Relaxed structures from a DFT study of Ruddlesden-Popper Sr4Ti3O10 with 2 Zr for Ti in 2 formula units; lowest arrangement found, stress-free

They can include metastable forms, forms that only their symmetry keeps from distorting, and reference structures, such as a clean host or a free molecule. Many lattices were held, and may come from another functional. Learned potentials proposed many of the starting structures, and made any amorphous part.

A crystal, started in the Ruddlesden–Popper n = 3 structure (Sr4Ti2ZrO10), loosely relaxed in PBEsol with the lattice free:
{"group": "Cmc2_1", "cell": {"a": 28.512, "b": 5.57, "c": 5.573}, "sites": [["O", "4a", 0, 0.0717, 0.6798], ["O", "4a", 0, 0.4284, 0.323], ["O", "8b", 0.0738, 0.2502, 0.0047], ["O", "8b", 0.1419, 0.0031, 0.2568], ["O", "8b", 0.142, 0.4949, 0.7486], ["O", "8b", 0.2107, 0.2499, 0.0054], ["Sr", "8b", 0.0746, 0.2497, 0.4976], ["Sr", "8b", 0.2033, 0.2502, 0.4963], ["Ti", "8b", 0.1431, 0.2499, 0.9934], ["Zr", "4a", 0, 0.2502, 0.0007]]}

A crystal, started in the Ruddlesden–Popper n = 3 structure (20 O, 8 Sr, 4 Ti and 2 Zr atoms), loosely relaxed in PBEsol with the lattice free:
34
Lattice="3.9448 3.9441 -0.012 3.9499 -3.9491 0.002 -1.9543 -1.9466 -14.2563" pbc="T T T"
Zr 1.995 -1.954 -14.256
Ti 1.987 1.995 -14.207
O -0.033 -2.317 -14.134
O 1.626 0.092 -14.142
Sr 3.921 -3.965 -12.209
O 2.122 -2.007 -12.18
O 5.887 -1.841 -12.242
Sr 3.936 -0.024 -12.211
O 2.026 0.042 -10.353
O 0.04 -1.921 -10.347
Ti 1.94 1.946 -10.259
O 1.97 -3.91 -10.196
Ti 1.946 -2.005 -10.235
O 3.99 -1.974 -10.201
Sr 0.012 -0.028 -8.536
Sr 3.912 0.009 -8.524
O 1.956 -1.838 -8.315
O 2.1 1.945 -8.335
O 3.857 -3.865 -6.101
O 4.021 -0.084 -6.029
Sr 2.037 -1.954 -5.879
Sr 5.936 -1.916 -5.891
Ti 3.966 0.016 -4.083
O 2.046 0.312 -4.094
O 4.26 1.922 -4.097
Zr 0.017 0.019 -4.012
O 3.655 -1.901 -3.928
O 5.869 -0.296 -3.937
O 3.871 0.103 -2.056
Sr 1.97 -1.952 -1.975
Sr 2.005 1.975 -1.982
O 0.093 -0.09 -1.926
O 5.995 0.374 -0.057
O 4.333 -2.035 -0.049

A crystal, started in the Ruddlesden–Popper n = 3 structure (Sr4Ti2ZrO10), relaxed in r2SCAN+rVV10 with the lattice free:
{"group": "P2_1/c", "cell": {"a": 14.567, "b": 5.58, "c": 5.581, "beta": 100.96}, "sites": [["O", "4e", 0.079, 0.5059, 0.7934], ["O", "4e", 0.2146, 0.2456, 0.1058], ["O", "4e", 0.2181, 0.7478, 0.1142], ["O", "4e", 0.3522, 0.0083, 0.4296], ["O", "4e", 0.4974, 0.6798, 0.6785], ["Sr", "4e", 0.0931, 0.5016, 0.2929], ["Sr", "4e", 0.3506, 0.0007, 0.9208], ["Ti", "4e", 0.2143, 0.0002, 0.3499], ["Zr", "2d", 0.5, 0, 0.5]]}

A crystal, started in the Ruddlesden–Popper n = 3 structure (Sr4Ti2ZrO10), relaxed in LDA with the lattice free:
{"group": "P2_1/c", "cell": {"a": 14.382, "b": 5.524, "c": 5.517, "beta": 100.92}, "sites": [["O", "4e", 0.0059, 0.6767, 0.8263], ["O", "4e", 0.1479, 0.0204, 0.0688], ["O", "4e", 0.2795, 0.7474, 0.3856], ["O", "4e", 0.2886, 0.2453, 0.3976], ["O", "4e", 0.4218, 0.5166, 0.7059], ["Sr", "4e", 0.1499, 0.0024, 0.5824], ["Sr", "4e", 0.4068, 0.5048, 0.2082], ["Ti", "4e", 0.2862, 0.0005, 0.1507], ["Zr", "2a", 0, 0, 0]]}

A crystal, started in the Ruddlesden–Popper n = 3 structure (Sr4Ti2ZrO10), relaxed in PBEsol with the lattice free:
{"group": "P2_1/c", "cell": {"a": 14.478, "b": 5.587, "c": 5.584, "beta": 100.93}, "sites": [["O", "4e", 0.0073, 0.6806, 0.823], ["O", "4e", 0.1477, 0.0244, 0.0657], ["O", "4e", 0.2784, 0.7488, 0.383], ["O", "4e", 0.2894, 0.2443, 0.396], ["O", "4e", 0.4213, 0.5197, 0.7018], ["Sr", "4e", 0.1491, 0.0025, 0.5855], ["Sr", "4e", 0.4066, 0.506, 0.2115], ["Ti", "4e", 0.286, 0.0006, 0.1565], ["Zr", "2a", 0, 0, 0]]}
